LAK on r2SCAN geometries gives a Zn atom (bonded to 4 O; 2.32 Å from the defect) at interstitial H (charge +1; as a hydroxyl; nearest metals Zn at 2.3 Å, Zn at 2.5 Å, In at 2.7 Å, Zn at 2.7 Å and In at 2.9 Å) in amorphous In-Zn oxide (In:Zn = 1:1) (remark: such values missed their lab check; a learned potential made the glass; includes a lasting rearrangement of the glass) a C_Q(⁶⁷Zn) of 24.9 MHz.

B2GP-PLYP-D3(BJ)//ωB97X-D3(BJ) predicts that gaseous CHCl (name: chloromethylene) (remark: not checked against measurements; a ground state's spin is unsure) has an EA_v of 0.94 eV.

HSE06 on r2SCAN+rVV10 geometries predicts that wurtzite-type GaN with boron substituted on 16.7% of the cation sites ((0001) film, -3% biaxial strain, one Ga₄₀B₈N₄₈ SQS, lowest-barrier unconstrained switching path found, 48 f.u.) (remark: not checked against measurements) has a ferroelectric switching barrier of 107.7 meV per formula unit.

DFT (r2SCAN) predicts that H at the Ir Σ3 (111)[11̄0] symmetric tilt GB (fcc) (ground-state solute position, one solute per 0.77 nm² of boundary) has a shortest H-Ir distance from the solute of 1.96 angstrom, a Bader charge on the H solute atom of -0.04 e and a Voronoi cell volume of the H solute of 7.7 Å^3.

B3LYP-D4/C-PCM predicts that the first transition state in the aqueous cleavage of the Si-O bond of Si(CH(CH3)2)(OH)2-OSiH3 (a cluster model of a low-k film or a silane's monolayer) by OH⁻ (3 further explicit waters, etchant at 1 mol/L, associative path; at this point: Si-O forms) has an interatomic distance r(Si-O) for the bond to the departing group of 1.690 angstrom, an imaginary frequency magnitude of 172 cm⁻¹, a length of the partially formed Si-O bond of 2.362 angstrom and an angle between the forming bond and the leaving-group bond of 174 degrees.

ωB97X-D3(BJ) gives gaseous Ti(NH2)3 (name: triamidotitanium) a central atom–ligand distance d(Ti–N) of 1.915 angstrom and a θ_N-Ti-N of 120 degrees.

LAK gives La₅Pb₃Ru (P6₃/mcm, hexagonal) (after r2SCAN structural relaxation) a (ρ₀λ)_a, constant mean free path of 71.3 ×10⁻¹⁶ Ω m², a product of bulk resistivity and electron mean free path for current along c, with constant mean free path of 20.3 ×10⁻¹⁶ Ω m² and a product of bulk resistivity and electron mean free path ρ0λ (constant λ, conductivity averaged over directions) of 38.8 ×10⁻¹⁶ Ω m².

r2SCAN+rVV10//rev-vdW-DF2 predicts that surface-bound Al(C₂H₅)Cl on aluminum-terminated RuAl(100) (remark: the same calculation in rev-vdW-DF2 missed its lab check) has an E_f (vs. Al(s), CH₄(g), HCl(g), H₂(g)) of -0.49 eV.

RPBE on rescaled rev-vdW-DF2 geometries gives Ir in place of one Cu atom 4.1 Å below the Cu(111) surface (remark: the same calculation in rev-vdW-DF2 missed its lab check on pure metals) a substitution energy E_sub (Ir on the Cu site, elemental solid reference states) of 0.18 eV.

PBEsol ΔSCF on r2SCAN+rVV10 geometries gives a Br atom (bonded to Ru of the surface) of reacted Br2 (split into 2 × Br (on Ru)) on Ru(0001), with a full layer of H in fcc hollows (coverage 0.99 per nm²) (remark: other products may be lower) an EB(Br 3d5/2) (EF = 0, calibrated to one experimental line) of 67.23 eV.

hybrid DFT (HSE06) gives vacant O site in a stack of non-crystalline Al₂O₃ between TaN(001) contacts with 4.8×10¹⁴ more O atoms per cm² (4.1 angstrom from the electrode's outer atomic plane at interface no. 1, inside non-crystalline Al₂O₃, bonding partners 3 Al, 8.0×10¹³ per square centimetre) (remark: one site in one model) a number of electrons donated to the metal gate by the defect, Bader partitioning of 0.01 and a minimum Al-Al distance across the vacant site of 3.07 angstrom.

hybrid DFT (HSE06) predicts that H interstitial near the Si(001) interface with Si₄O₅N₂ (0.5 Å into Si from interface 2, 1 N bond(s) at q = +1, 1 Si bond(s) at q = -1) (remark: one site in one model; a metastable level; this method missed its lab check; includes rebonding) has a mass-weighted atomic displacement on charge capture or emission, ΔQ (0/-1) of 7.5 amu^½ Å.

scalar-relativistic LDA predicts that a neutral Kr atom interacting with a neutral W atom in vacuum (lowest electronic state found, relative to the separated-atom limit) (remark: not checked against measurements; lacks spin-orbit coupling, which matters here) has a pair interaction energy at an interatomic distance of 1.8 Å of 7.136 eV, a pair interaction energy at an interatomic distance of 2 Å of 2.843 eV, a pair interaction energy at an interatomic distance of 2.2 Å of 1.160 eV, a pair interaction energy at an interatomic distance of 2.4 Å of 0.557 eV, a pair interaction energy at an interatomic distance of 2.6 Å of 0.137 eV and a pair interaction energy at an interatomic distance of 2.8 Å of -0.040 eV.

binary-encounter-Bethe (BEB) theory on Hartree-Fock orbitals with an ωB97M-V threshold gives gaseous Mo(cod)(CO) (name: carbonyl(1,5-cyclooctadiene)molybdenum) (remark: not checked against measurements; Hartree-Fock's electronic state may differ from DFT's) a total electron-impact ionization cross section at the peak of 28.8 Å² and an electron energy at which the ionization cross section peaks of 73 eV.

CCSD(T)//PBE0-D3(BJ) predicts that the gas-phase reaction Al(SiH3)Cl2 → Al(SiH3)Cl + Cl (remark: not checked against measurements) has a bond dissociation energy at 298 K (as an enthalpy) of 483.2 kJ mol⁻¹.

rev-vdW-DF2//r2SCAN+rVV10 gives the etch reaction CoCl2(s) + 2 H(Me2amd)(g) → Co(Me2amd)2(g) + 2 HCl(g) (Me2amd = N,N'-dimethylacetamidinate) of crystalline CoCl₂ (R-3m) (remark: only r2SCAN+rVV10 has a lab check's verdict; another spin state is close in energy) an overall reaction energy per atom removed of 1.96 eV.

PBEsol ΔSCF on r2SCAN+rVV10 geometries predicts that a surface W atom (bonded to 10 W, and to 2 O of the adsorbate; 0.1 Å above the adsorbate-free surface's top heavy atom) beside reacted O2 (split into 2 × O (on W)) on uncovered (110) face of tungsten (adsorbate coverage of 0.88 per nm²) (remark: its lab check passed, but had no case like this; other products may be lower) has an EB(W 4f7/2) (EF = 0, calibrated to one experimental line) of 31.61 eV and a ΔEB(W 4f7/2) relative to the substrate line of 0.22 eV.

hybrid DFT (HSE06) predicts that polar orthorhombic (Pca21) ZrO2 with Lu on 3.12% of the cation sites and Nb on 3.12% of the cation sites (stress-free, one quasi-random Zr30LuNbO64 cell, single domain, axis 1 the long one and 3 along the polarization as counted from fluorite) (remark: not checked against measurements) has a piezoelectric modulus e33 of -1.44 C m⁻², a piezoelectric modulus e31 of -2.23 C m⁻², a piezoelectric modulus e32 of -1.85 C m⁻², a piezoelectric modulus e15 of -0.36 C m⁻² and a piezoelectric modulus e24 of 0.67 C m⁻².

r2SCAN+rVV10 gives a t-ZrO₂ (101) slab in vacuum (P42/nmc, 5 cation layers) (1 adsorbed HF per face per 45 Å² surface unit cell, indices based on a 3.6 × 3.6 × 5.2 Å unit cell) (remark: not checked against measurements) an average cation–F bond length for surface F coordinated to 1 cation of 1.95 angstrom, an average Bader charge of surface F bonded to 1 cation of -0.73 e, a ⟨M–O⟩ bond length of 3-coordinated surface O atoms of 2.17 angstrom, an average Bader charge on surface O atoms bonded to 3 cations of -1.34 e, a ⟨M–O⟩ bond length of 4-coordinated surface O atoms of 2.22 angstrom and an average Bader charge on surface O atoms bonded to 4 cations of -1.34 e.

PBEsol ΔSCF on r2SCAN+rVV10 geometries predicts that a C atom (in C2F3O2; bonded to 3 F and C) of the adsorbed product of the step OH* + CF3COOH → O2CCF3* + H2O on hydroxylated MgO(111) (13.1 bridging OH/nm²) (adsorbate coverage of 1.09 per nm²) (remark: not checked against measurements; the product may have lower forms; less sure, as electrons probably drifted into a level that the hole pulls down) has a C 1s binding energy minus that of C bonded to 3 F and C in gaseous CF₃COOH of -3.16 eV.

CCSD(T)//ωB97X-D3(BJ) gives the gas-phase conversion of AlH(CH₃)₂ to Al(CH₃O)(CH₃)₂ via protonolysis by CH₃OH with release of H₂ a H(products) − H(reactants) at 298 K of -133.9 kJ mol⁻¹.

DFT (r2SCAN) predicts that Ru impurity at the bcc-Mo Σ11(332)[11̄0] STGB (one solute per 0.93 nm² of GB, occupying the most loosely packed Mo site) (remark: this method missed its lab check) has a segregation energy relative to a substitutional site in bulk Mo (negative = favorable segregation) of -0.44 eV.

DD-r2SCAN gives a substitutional Hg dopant in diamond (C) (most stable configuration of each charge state) (remark: the spin is unsure) a defect relaxation volume for q = 0 of 16.8 Å^3, a lower bound over defect orientations of the formation energy change per unit tensile biaxial strain in the (001) plane, defect charge 0 of -939 meV/%, a maximum dE_f/dε over defect orientations for biaxial tensile strain in the (001) plane, charge state 0 of -846 meV/%, a minimum ∂E_form/∂ε over orientations, uniaxial tension along [110] with lateral relaxation, charge state 0 of -547 meV/% and a strain derivative of the defect formation energy for uniaxial stress along [110] (tensile strain positive), charge state 0, maximum over defect orientations of -383 meV/%.

r2SCAN+rVV10 gives substitutional defect C_In in an unsupported InSe sheet one monolayer thick (remark: not checked against measurements) a formation energy when neutral (from graphite and solid In) of 5.17 eV.

RPBE//r2SCAN+rVV10 gives the etch step (*O)2SiF(OH) + H2O(g) → (*O)SiF(OH)2 + *OH (H2O breaking the Si-O back bond) on a-SiO₂ with 4.1 OH/nm² (one Si at the site coordinated before the step to F at 1.59 Å and O at 1.59, 1.61 and 1.63 Å, 1.45 nm² simulation cell) (remark: r2SCAN+rVV10 missed its lab check on barriers; one patch of a glass that a learned potential made; one site of one small amorphous model; the reference surface relaxed to a lower form; the surface is metastable, as it has a lower form) an intrinsic activation energy (relative to the adsorbed reactant) of 1.59 eV, a transition state energy with respect to the separated reactants of 1.30 eV and an energy barrier for the back reaction of 0.94 eV.

HSE06 on r2SCAN geometries gives an O atom (neighbours Ga at 1.85 Å (which has 4 O), Zn at 1.94 Å (4 O), In at 2.15 Å (4 O); 2.47 Å from the defect) at an O vacancy (charge +2; the missing O was bonded to 1 In, 1 Ga and 1 Zn; nearest metals In at 2.3 Å, Zn at 2.4 Å, Ga at 2.8 Å, In at 3.1 Å and Ga at 3.4 Å) in low-density amorphous structure of InGaZnO₄ at 5.24 grams per cubic centimetre (remark: such values missed their lab check; a learned potential made the glass) a ¹⁷O quadrupolar coupling constant C_Q of 4.93 MHz and an electric field gradient asymmetry parameter of 0.66.

r2SCAN+rVV10 gives the etch step (*Si)3SiH + HF(g) → (*Si)3SiF + H2(g) (HF replacing H) on Si(111) with one H bonded to every outermost Si atom (periodic surface cell, 1.15 nm² in area) a ΔE_ZPE for the barrier measured from the adsorbed state of -0.09 eV, a ZPVE correction to the saddle-point energy relative to isolated reactants of -0.05 eV, a ZPVE correction to the adsorption energy before reaction of 0.04 eV and a ZPVE correction to ΔE_rxn (separated products relative to separated reactants) of -0.12 eV.

r2SCAN on r2SCAN+rVV10 geometries gives one NH3 molecule in a-SiBCN containing 8 at.% H (Si₂₈B₂₄N₅₄C₈H₁₀ cell) (remark: not checked against measurements; the glass is a bond-switching model; for the intact gas, which may also react with the glass; in some cells counted from a lower form of the glass) an E(host + gas) − E(host) − E(free gas) at the most stable site (median of 5 cells) of -1.14 eV.

PBE0-D3(BJ)//ωB97X-D3(BJ) gives the gas-phase dissociative ionization e⁻ + RhI(CO)2 → RhI(CO) + CO⁺ + 2 e⁻ (remark: not checked against measurements; a ground state's spin is unsure) an Eth (thermochemical, 0 K) of 15.98 eV.

r2SCAN+rVV10 gives a C atom (in C2H5; bonded to 3 H and C) of reacted ZnEt2 (split into C2H5Zn (on Ge) and C2H5 (on Si)) on Si0.5Ge0.5(100)-(2×1), with one H on each dimer atom (coverage 0.82 per nm²) (remark: one random arrangement of the alloy; other products may be lower) a length of the C–H bond of 1.09 angstrom, a bond distance R(C–C) of 1.53 angstrom and a vertical offset Δz from the highest non-H atom of the pre-adsorption surface of 2.8 angstrom.

r2SCAN + T-matrix and Boltzmann transport gives a F-on-As substitution in zinc-blende AsGa (off-centre F configuration, q = +2, n_def = 1 × 10^20 cm^-3, phonon–electron scattering omitted) (remark: this method missed its lab check on dopants that give free carriers) a LTC at 300 K with the defect modelled solely by its mass difference ΔM of 37.0 W/m·K.

r2SCAN+rVV10 gives the reaction Hf(acac)2* + F* + Sn(acac)2(g) → Hf(acac)3* + SnF(acac)(g) at a top Hf atom (originally bonded to 6 F) on HfF₄ (100) surface (periodic surface cell, 1.52 nm² in area) (remark: not checked against measurements; a state may be metastable) a reaction energy of the ligand's uptake of 0.31 eV.